DFT results

We ran r2SCAN on a S<sub>N</sub> center (next to 3 V and 3 Zr) in trigonal ZrV<sub>2</sub>CN<sub>2</sub> (P3m1, No. 156) (with 25% sulfur) and found that its lattice constant a is 3.106 Å, its lattice constant c is 7.792 Å, its mean distance from the doped site to its 6 nearest neighbours is 2.601 Å and its change in volume per atom is 9.231 %.